DFT results

1. Nb₂W₂S₄Te₃Se, sheet: PBEsol+SOC (remark: doubtful) density of states within about 0.4 eV of the Fermi level 0.522 states/eV per atom
2. PtCuAl₃ (No. 164), Zn_Al (next to 6 Al, 1 Cu and 4 Pt), 1 out of 18: DFT-PBEsol density of states within about 0.4 eV of the Fermi level 0.179 states/eV per atom
3. WPtS₃Te (No. 156), S_Pt⁰, 24-atom supercell: DFT (LDA) density of states within about 0.4 eV of the Fermi level 0.384 states/eV per atom
4. rock salt hafnium(III) nitride (No. 225), Bᵢ⁰, 54-atom supercell: r2SCAN+rVV10 density of states within about 0.4 eV of the Fermi level 0.250 states/eV per atom
5. Li₄Mg₃Cd (No. 166), Au_Mg (14-fold site), x_Au = 16.7%: DFT-PBEsol density of states within about 0.4 eV of the Fermi level 0.353 states/eV per atom
6. ZrTi₂C₃ (No. 164): SCAN density of states within about 0.4 eV of the Fermi level 0.140 states/eV per atom
7. C15 CaAl₂, Al_Ca⁰, 24-atom supercell: DFT-PBEsol density of states within about 0.4 eV of the Fermi level 0.509 states/eV per atom
8. NiSi2 (Fm-3m): optB88-vdW density of states within about 0.4 eV of the Fermi level 0.280 states/eV per atom
9. 1T-titanium(IV) selenide, at a (0001) biaxial strain of -3.6%: r2SCAN+rVV10 density of states within about 0.4 eV of the Fermi level 0.289 states/eV per atom
10. IrRh₂ (No. 164), (0001) biaxial strain ε = -1.6% (a {111} plane of the underlying cubic structure): PW91 density of states within about 0.4 eV of the Fermi level 1.232 states/eV per atom
11. Hf₂Zr₃N₅ (No. 71): DFT-PBE density of states within about 0.4 eV of the Fermi level 0.302 states/eV per atom
12. TiNbRu4Al2 (R-3m), neutral Ti-on-Nb antisite, 32-atom cell: r2SCAN+SOC (remark: doubtful) density of states within about 0.4 eV of the Fermi level 0.523 states/eV per atom
13. WMoN2 (P3m1), Sb substituting for Mo, 25% Sb: DFT-PBEsol (remark: doubtful: the average over energy may be far from the value at the Fermi level itself, and can even change the other way) density of states within about 0.4 eV of the Fermi level 0.559 states/eV per atom
14. PtAs (No. 194), Ge_As, x_Ge = 6.25%: DFT-r2SCAN density of states within about 0.4 eV of the Fermi level 0.479 states/eV per atom
15. 1T-titanium disulphide, Sᵢ⁰, 27-atom supercell at +1.5% (0001) epitaxial strain: GFN1-xTB (tight binding) density of states within about 0.4 eV of the Fermi level 0.584 states/eV per atom
16. LuOs₂ (No. 194), Ta_Lu, x_Ta = 25%: DFT-PBEsol density of states within about 0.4 eV of the Fermi level 0.906 states/eV per atom
17. zirconium disilicide (ZrSi₂) (No. 63), Zrᵢ⁰, 30-atom supercell: DFT-PBE density of states within about 0.4 eV of the Fermi level 0.395 states/eV per atom
18. TaNb2W3C5 (Cm): vdW-DF-cx density of states within about 0.4 eV of the Fermi level 0.393 states/eV per atom
19. GeFe₂O₄ (No. 227), V_Fe⁰, 28-atom supercell: DFT-PBEsol density of states within about 0.4 eV of the Fermi level 0.337 states/eV per atom, spin polarisation near the Fermi level -94.30 %, net spin moment of the cell 30 μB, largest spin moment on one atom 3.753 μB
20. Na₃AgIn₂ (No. 227), Au_Ag, 1 out of 4: DFT-r2SCAN density of states within about 0.4 eV of the Fermi level 0.330 states/eV per atom
21. NbWCN (No. 51), Mo_W, x_Mo = 12.5%: DFT-r2SCAN density of states within about 0.4 eV of the Fermi level 0.225 states/eV per atom
22. MgMnMo₂N₄ (No. 164), C_N (next to 3 Mn and 3 Mo), x_C = 6.25%: DFT-PBEsol density of states within about 0.4 eV of the Fermi level 0.286 states/eV per atom, spin polarisation near the Fermi level -1.96 %, net spin moment of the cell 7.808 μB, largest spin moment on one atom 1.742 μB
23. LaRh3B2 (P6/mmm), neutral Rh vacancy, 36-atom cell: DFT-r2SCAN density of states within about 0.4 eV of the Fermi level 0.438 states/eV per atom
24. WMoTe₄ (No. 6): rVV10 density of states within about 0.4 eV of the Fermi level 0.327 states/eV per atom